- Na2GeSiS4 (Pmn21): r2SCAN mean Bader charge on sodium atoms 0.86 e, mean Bader charge on germanium atoms 0.88 e, mean Bader charge on silicon atoms 2.67 e, mean Bader charge on sulfur atoms -1.32 e
- KTl (Cmce): r2SCAN mean Bader charge on potassium atoms 0.71 e, mean Bader charge on thallium atoms -0.71 e
- KPbSnBr5 (C2/c): r2SCAN+rVV10 mean Bader charge on potassium atoms 0.87 e, mean Bader charge on lead atoms 1.20 e, mean Bader charge on tin atoms 1.17 e, mean Bader charge on bromine atoms -0.65 e
- FeNi3 (P4/mmm): r2SCAN mean Bader charge on iron atoms 0.34 e, mean Bader charge on nickel atoms -0.11 e
- Fe6ZnGe6 (P6/mmm): r2SCAN mean Bader charge on iron atoms 0.20 e, mean Bader charge on zinc atoms 0.46 e, mean Bader charge on germanium atoms -0.28 e
- Pd4PtZn5 (P4/mmm): r2SCAN mean Bader charge on palladium atoms -0.47 e, mean Bader charge on platinum atoms -0.69 e, mean Bader charge on zinc atoms 0.51 e
- Ti8Ge2C3N3 (P-3m1): r2SCAN mean Bader charge on titanium atoms 1.66 e, mean Bader charge on germanium atoms -1.04 e, mean Bader charge on carbon atoms -1.88 e, mean Bader charge on nitrogen atoms -1.86 e
- C13H14N4OS (P21): r2SCAN+rVV10 mean Bader charge on carbon atoms 0.38 e, mean Bader charge on hydrogen atoms 0.08 e, mean Bader charge on oxygen atoms -1.24 e, mean Bader charge on nitrogen atoms -1.27 e, mean Bader charge on sulfur atoms 0.28 e
- Pd6Ag3Sb (P2_1/m): r2SCAN mean Bader charge on palladium atoms -0.17 e, mean Bader charge on silver atoms 0.11 e, mean Bader charge on antimony atoms 0.70 e
- NaSn3SbTe5 (R3m): r2SCAN+rVV10 mean Bader charge on sodium atoms 0.84 e, mean Bader charge on tin atoms 0.69 e, mean Bader charge on antimony atoms 0.66 e, mean Bader charge on tellurium atoms -0.71 e
- C12H8Cl4N2 (C2/c): r2SCAN+rVV10 mean Bader charge on carbon atoms 0.12 e, mean Bader charge on hydrogen atoms 0.26 e, mean Bader charge on nitrogen atoms -1.24 e, mean Bader charge on chlorine atoms -0.26 e
- SrZnNiF6 (P-31c): r2SCAN+U mean Bader charge on strontium atoms 1.76 e, mean Bader charge on zinc atoms 1.51 e, mean Bader charge on nickel atoms 1.49 e, mean Bader charge on fluorine atoms -0.79 e